Simulation summary

polar orthorhombic (Pca21) ZrO2 with Sr on 3.12% of the cation sites and compensating vacancies on 1.56% of the O sites, clamped to the polar phase's (111) plane at -2% biaxial strain, in its own lowest orientation, one quasi-random Zr31SrO63 cell by PBEsol (remark: not checked against measurements) -> shortest edge of the pseudocubic cell 5.021 Å, middle edge of the pseudocubic cell 5.062 Å, longest edge of the pseudocubic cell 5.222 Å
antipolar orthorhombic (Pbca) ZrO2 with Y on 12.5% of the cation sites and compensating vacancies on 3.12% of the O sites, with the dopants filling adjacent cation planes in turn, normal to the polar phase's a axis, variable-cell relaxation to zero stress, Zr28Y4O62 supercell by r2SCAN+rVV10 -> shortest edge of the pseudocubic cell 5.094 Å, middle edge of the pseudocubic cell 5.128 Å, longest edge of the pseudocubic cell 5.264 Å